[r2SCAN+rVV10 with HSE06 band edges] fcc Al(110)/cubic GaP(110) (remark: this method failed a lab check: a barrier's change between two metals on one substrate): Schottky barrier to the conduction band = 1.44 eV, Schottky barrier to the valence band = 0.777 eV [measured: Al on GaP: Schottky barrier for electrons 1.05 eV (300 K, n-type), Schottky barrier for holes 1.17 eV (interface Fermi level above valence-band maximum)]
[DFT (r2SCAN)] TcCoAl intermetallic (I4mm, #107), (105) face: γ_surf = 2.44 J/m2
[DFT (r2SCAN)] ScIr3B (scandium iridium boride) (Pm-3m, #221): G = 131 GPa, modulus of elasticity in tension = 337 GPa
[HSE06 with r2SCAN's spin-orbit shift] 2D heterostructure CF/WTe2: theoretical band gap E_g of WTe2 = 1.14 eV, theoretical band gap E_g of CF = 4.91 eV
[r2SCAN+rVV10] film of rhombohedral YOF(0001) on trigonal HfS2(0001): work of separation = 0.326 J/m2, minimum interfacial distance = 3.25 Å, interface dipole (ID) = 0.388 eV
[r2SCAN+rVV10 with HSE06 band edges] hexagonal CaAgAs(0001)/orthorhombic MgTe2O5(010) interface: hole barrier from CaAgAs into MgTe2O5 = 2.90 eV
[r2SCAN+rVV10] Im-3m Fe(110) on Pm-3m SrTl(110), fit 3: work of separation = 2.27 J/m2, minimum interfacial distance = 2.75 Å, CPD = 1.80 eV
[r2SCAN+rVV10 with HSE06 band edges] α-SrTa2O6(100)/cubic SrTiO3(110) interface: hole barrier from SrTa2O6 into SrTiO3 = -0.649 eV, electron barrier from SrTiO3 into SrTa2O6 = 0.819 eV